Calculated properties

According to DFT (LDA), YAg2 (I4/mmm) has a lattice constant a of 3.630 Å, a lattice constant c of 8.996 Å, a density of 8.535 g/cm³, a mean distance to the nearest neighbour of 2.941 Å and a shortest distance between two atoms of 2.933 Å. In the lab, it shows a = 3.701, c = 9.201 Å (MoSi2 type).
At the PBE+D3(BJ) level, the Sn_Ga defect (site 2 of 3) in TlGa3Ge4Te4 (P1) (1 in 6) shows a lattice constant a of 4.152 Å, a lattice constant b of 7.193 Å, a lattice constant c of 11.94 Å, a mean distance from the doped site to its 4 nearest neighbours of 2.801 Å and a change in volume per atom of 1.862 %.
At the DFT-PBEsol level, Fe substituting for Si (site 3 of 3) in PbSi3C4 (P3m1) (1 in 12) shows a lattice constant a of 3.227 Å, a lattice constant c of 10.76 Å, a mean distance from the doped site to its 4 nearest neighbours of 1.905 Å and a change in volume per atom of 0.184 %.
At the PBE+D3(BJ) level, the Sb_S defect (next to 3 Ga) in InGaS2 (R3m) (7.14% Sb) shows a lattice constant a of 3.777 Å, a lattice constant c of 23.38 Å, a mean distance from the doped site to its 3 nearest neighbours of 2.624 Å and a change in volume per atom of 1.812 %.
At the DFT-PBEsol level, the N_O defect (site 5 of 5) in matteuccite (NaH3SO5) (10% N) shows a lattice constant a of 7.800 Å, a lattice constant b of 8.000 Å, a lattice constant c of 7.776 Å, a mean distance from the doped site to its 2 nearest neighbours of 1.046 Å and a change in volume per atom of 1.089 %.
According to DFT-PBE, CdZnS2 (P-4m2) (under -1.5% of biaxial strain in the (001) plane) has a lattice constant a of 3.939 Å and a lattice constant c of 5.854 Å.
At the DFT-r2SCAN level, Zr substituting for Ti (site 1 of 2) in HfTi3N4 (Cmmm) (1 in 12) shows a lattice constant a of 6.134 Å, a lattice constant b of 8.677 Å, a lattice constant c of 3.077 Å, a mean distance from the doped site to its 6 nearest neighbours of 2.225 Å and a change in volume per atom of 1.675 %.
According to DFT-PBEsol, Ga3AlP3Sb (Cm) has a lattice constant a of 6.870 Å, a lattice constant b of 3.970 Å, a lattice constant c of 13.20 Å, a density of 4.225 g/cm³, a mean distance to the nearest neighbour of 2.387 Å and a mean distance from Ga to its 4 nearest neighbours of 2.448 Å.